DFT results

formula & symmetry & case & theory & remark & result \\
\hline
Sn3GeS4Se4 & P3m1 & - & GLLB-SC & - & mh* (harmonic average over directions) 0.649 mₑ \\
ordered WS0.5Se1.5 & C2/m & - & LDA & - & mh* (harmonic average over directions) 0.855 mₑ \\
Ta2W2O11 & R-3m & - & LDA & doubtful & mh* (harmonic average over directions) 2.685 mₑ \\
Ga2AlBAs4 & Pm & - & PBEsol+D3(BJ) & - & mh* (harmonic average over directions) 0.160 mₑ; excess enthalpy over a mechanical mixture of Pmn21 GaAlAs2 and Pmn21 GaBAs2 44.18 meV per atom \\
Ge2BiSb3Te8 & Pm & - & rev-vdW-DF2 & doubtful: the gap is so narrow that the bands may be inverted & mh* (harmonic average over directions) 0.147 mₑ \\
SnGe2W3O15 & Cm & - & GGA-PBEsol & doubtful & mh* (harmonic average over directions) 4.409 mₑ \\
ordered W0.75Mo0.25SeTe0.75S0.25 & Pm & - & PBE+D3(BJ) & - & mh* (harmonic average over directions) 1.113 mₑ; excess enthalpy over a mechanical mixture of Pm W3MoSe4Te4 and Pm W3MoSe4S4 12.08 meV per atom \\
ordered Ba0.5Sr0.5TeO3 & Pm & - & r²SCAN & - & mh* (harmonic average over directions) 0.653 mₑ \\
ordered PbS0.2Se0.8 & Immm & - & GGA-PBE & doubtful & mh* (harmonic average over directions) 0.136 mₑ \\
Ag6LiInS4 & I222 & - & PBE+D3(BJ) & - & mh* (harmonic average over directions) 0.873 mₑ \\
ordered Cd0.5Zn0.5Se0.25Te0.75 & R3m & - & GGA-PBE & - & mh* (harmonic average over directions) 0.174 mₑ \\
hexagonal CdH2O2 & - & 2D form, 2L & r²SCAN & doubtful & mh* (harmonic average over directions) 1.139 mₑ \\